Simulation summary

[MS2] FeI2, 2D sheet: ΔE_f = -0.27 eV atom⁻¹